DFT results

Within RPBE on r²SCAN geometries, an extra Mo atom in amorphous WSi2 (relaxed from the largest voids, mean over sites) (remark: not checked against measurements; a learned potential made the glass) is found to have a formation energy in the Mo-rich limit (bulk Mo reference) of -0.33 eV.
Within rev-vdW-DF2//r²SCAN+rVV10, the reaction O-H* + HfCp(NMe2)3 → O-Hf(C5H5)(NMe2)2* + HNMe2 (HfCp(NMe2)3 = (cyclopentadienyl)tris(dimethylamido)hafnium) at a full inhibitor layer of aniline (bound by aniline + OH* → C6H6N* + H2O; 4.2 per nm²) on amorphous HfO₂ film surface with an areal OH density of 6.7/nm² (1.19 nm² cell) (remark: not checked against measurements; a spectator ligand has slipped on or left its metal; a surface atom is drawn up, over an unknown barrier; one patch of a glass that a learned potential made) is found to have a ΔE_rxn (separated reactants → adsorbed products) of 1.01 eV.
Within harmonic transition-state theory on rev-vdW-DF2, the dissociation of adsorbed AlH₂I into adsorbed AlHI and H on Cu(111) (remark: this method missed its lab check on barriers) is found to have a log10 kf(200 °C) in s⁻¹ of 12.6, a log10 kf(300 °C) in s⁻¹ of 12.7, a log10 kf(400 °C) in s⁻¹ of 12.8 and a log₁₀ of the surface reaction probability per collision from the gas phase at 300 °C of 0.0.
Within DFT-PBEsol, the band of the rock of SiH2 bonded to two Si (one mode per cell) at the reacting site before the step Cl* + H* → HCl(g) (with both atoms from the first of two neighbouring top atoms that aren't dimerised (SiH-Cl and SiH-H); each site atom also has an outer H) on Si (001) (2×1 phase, H-capped elsewhere) (2.4 nm² cell) (remark: less sure, as it couples to atoms that were held) is found to have a harmonic vibrational frequency of 364 cm^-1.
Within r²SCAN+rVV10//rev-vdW-DF2, SiI₃OH* on Si-terminated Mo₅Si₃(110) (remark: the same calculation in rev-vdW-DF2 missed its lab check on binding energies) is found to have a harmonic Gibbs free energy of adsorption at 10 Pa and 200 °C of 0.38 eV, a harmonic Gibbs free energy of adsorption at 10 Pa and 300 °C of 0.67 eV and a harmonic Gibbs free energy of adsorption at 10 Pa and 400 °C of 0.96 eV.
Within DFT-HSE06, a substitutional Ge impurity at the Zr site in monoclinic ZrO₂ (charge +1, spin 1/2, about C1 symmetry, nucleus: Zr with 7 O at 2.03 to 2.22 Å, 2.21 Å from the atom with the most spin) is found to have a quadrupole interaction constant eQV_zz/h for zirconium-91 of -36.3 MHz, a η of 0.08, a Voronoi spin population of the atom of -0.011 electrons, a s-orbital spin population in the atom's PAW sphere of -0.002 electrons, an atomic p spin population ρp (PAW sphere) of -0.001 electrons and an atomic d spin population ρd (PAW sphere) of -0.008 electrons.
HfSb (P213) (r2SCAN structure) was studied in r²SCAN + Boltzmann transport with a constant mean free path (remark: not checked against measurements), where its orbital MR (B ⊥ I, Bλ = 100 T nm, three-axis average) equals 0.79 %, its orbital MR (B ⊥ I, Bλ = 1000 T nm, three-axis average) equals 26 %, its three-axis-averaged longitudinal orbital magnetoresistance at Bλ = 100 T·nm equals 0.20 % and its three-axis-averaged longitudinal orbital magnetoresistance at Bλ = 1000 T·nm equals 4.9 %.
gaseous ZnEt(OtBu)⁺ (doublet, cation of: (tert-butoxo)(ethyl)zinc) was studied in ωB97X-D3(BJ), where its center-to-ligand Zn-C separation equals 1.929 Å, its Zn–O separation equals 1.930 Å and its bond angle ∠(C–Zn–O) equals 180 degrees.
Within r²SCAN+rVV10, initially bare NiAl(110), after adsorbing 13.0 O per nm² (0.92 nm² cell) (remark: a rebuilt layer, which a real surface needn't reach; from a provisional projection; r2SCAN+rVV10's magnetism here may be an artefact) is found to have an initial-state average ICOHP of the back bonds to Al left unbroken, for surface Ni that gains 1 added O neighbours of -1.63 eV and a ⟨ICOHP⟩ of intact Ni–Al backbonds, after modification, surface Ni with 1 added O of -0.78 eV.
an isolated pair of neutral O and Pt atoms (lowest electronic state found, relative to the separate atoms) was studied in scalar-relativistic CCSD(T) (remark: not checked against measurements), where its potential energy of interaction with the atoms 0.5 Å apart equals 938.5 eV, its potential energy of interaction with the atoms 0.6 Å apart equals 508.5 eV and its potential energy of interaction with the atoms 0.7 Å apart equals 280.9 eV.
The reaction Si-O + H2O → Si-OH + H-O of one molecule with one Si-O bond in amorphous phase of ZrSiO₄ (at one 1.67 Å bond picked as typical, with the attacked Si bonded to 4 O, and the leaving O to 1 Si and 2 Zr at angles of 126° and 129° to the bond) was studied in r²SCAN+rVV10 (remark: barely checked against measurements; a learned potential made the glass; other bonds change too; probably about 0.2 eV too low, to judge by coupled cluster on molecules; the search is unsure in glasses with a metal; the attacked bond doesn't fully break), where its relative TS energy ΔETS (w.r.t. the gas-phase reactant and guest-free glass) equals 1.14 eV.
Si–N bond cleavage in Si(NH₂)₂F-N(SiH₃)₂ (silicon nitride cluster model) via acid hydrolysis with aqueous H₃O⁺ (3 further explicit waters, etchant at 1 mol/L, associative path) was studied in ωB97M-V/SMD//B3LYP-D4 (remark: this method missed its lab check), where its electronic energy of the reactant complex relative to the isolated reactants equals -64.5 kJ mol⁻¹, its Eel(TS1, Si-O formation) − Eel(separated reactants) equals -56.3 kJ mol⁻¹, its ΔE_elec of the first intermediate (adduct) vs. separated reactants equals -85.2 kJ mol⁻¹, its ΔE(TS2, H transfer) relative to separated reactants equals -74.4 kJ mol⁻¹, its E_elec rel. to isolated reactants (2nd intermediate, adduct) equals -85.1 kJ mol⁻¹ and its electronic energy of TS3 (2 H transfers) relative to the separated reactants equals -84.0 kJ mol⁻¹.